| Formula | Space group | Method | Modulus of rigidity (G) [GPa] | Modulus of elasticity [GPa] | experiment |
|---|---|---|---|---|---|
| zinc azide | C2 | DFT-r2SCAN | 8 | 21 | - |
| Bi2OS2 | C2/m | r2SCAN+rVV10 | 17 | 44 | - |
| RaMn2O(PO4)2 | C2 | r2SCAN+U | 31 | 81 | - |
| epsilon-FeSi-type nickel monosilicide | - | DFT-PBEsol | 45 | 125 | NiSi (Pnma): Young's modulus = 132 GPa (average for polycrystalline thin film) |
| Y2Zr2N3 (yttrium zirconium nitride) | C2/m | DFT-r2SCAN | 106 | 260 | - |
| barium zinc fluoride | Cmc2_1 | r2SCAN+rVV10 | 29 | 75 | - |
| Pd4As3Se5 | R3 | DFT-r2SCAN | 34 | 93 | - |
| stillwellite-type PrGeBO5 | P3_1 | r2SCAN+rVV10 | 72 | 185 | - |
| CuNi2SeO6 | P1 | r2SCAN+U | 69 | 183 | - |
| BaCaMgP2 (barium calcium magnesium phosphide) | Cmc2_1 | DFT-r2SCAN | 31 | 77 | - |
| Hf2CP | P6_3/mmc | DFT-r2SCAN | 138 | 334 | - |
| Sr2GdRuO6 (strontium gadolinium ruthenium oxide) | P2_1/c | DFT-r2SCAN | 67 | 175 | - |
| Sr3Cr2O8 (strontium chromium oxide) | R-3m | DFT-r2SCAN | 37 | 99 | - |
| ordered MgSn0.5Ge0.5P2 | I-4 | DFT-r2SCAN | 32 | 83 | - |
| cementite-type Pd3Si | - | DFT-r2SCAN | 48 | 132 | - |
| intermetallic CaIn2Bi | P4/mmm | r2SCAN+rVV10 | 15 | 40 | - |
| barium disilicate | Cmce | DFT-r2SCAN | 37 | 100 | - |
| CsTh2(PO4)3 | C2/c | DFT-r2SCAN | 47 | 121 | - |
| FeAlTiO5 | Cmc21 | r2SCAN+U | 87 | 229 | - |
| ZrSnO4 (zirconium tin oxide) | P2/c | r2SCAN+rVV10 | 77 | 202 | - |
| Fe5Pd7 | P4/mmm | DFT-r2SCAN | 67 | 179 | - |
| intermetallic ZrFe4Al8 | I4/mmm | DFT-r2SCAN | 95 | 229 | - |
| MnP-type molybdenum monoarsenide | - | DFT-PBEsol | 92 | 237 | - |
| intermetallic Sc12MgNi6 | Im-3 | DFT-r2SCAN | 24 | 65 | - |
| intermetallic Pd6SnBi2 | I4mm | r2SCAN+rVV10 | 31 | 86 | - |
| Ba2ReO5 | Pnma | DFT-r2SCAN | 43 | 111 | - |
| intermetallic Fe5Al8 | I-43m | DFT-r2SCAN | 55 | 144 | - |
| La3Cu2Sn3 | Cmcm | DFT-r2SCAN | 39 | 97 | - |
| ordered BeSn0.5Ge0.5P2 | I-4 | DFT-r2SCAN | 62 | 149 | - |
| hexagonal barium aluminate | P6_3 | DFT-r2SCAN | 42 | 109 | - |
| orthorhombic antiperovskite Ba3GeO | - | r2SCAN+rVV10 | 23 | 59 | - |
| La4Zn2O | I4/mmm | r2SCAN+rVV10 | 23 | 61 | - |